First-principles data

crystal; space group; system; method; result
HfWSeTe3; Pm; -; LDA; density of states N(E) averaged over approximately EF ± 0.2 eV 0.585 states/eV per atom
Ca2Co3Zn; R-3m; -; LDA; net magnetic moment μ 0.50 μ_B/atom
N; #71; pressure: 3 GPa; r2SCAN+D3(BJ); me* 1.44 m₀
CoNi4Al5; #156; pressure: 4 GPa; GGA-PBEsol; "density of states N(E) averaged over approximately EF ± 0.2 eV 0.681 states/eV per atom; spin polarisation of the electronic states near the Fermi level -21.44 %; maximum atom-resolved spin moment 1.058 μ_B"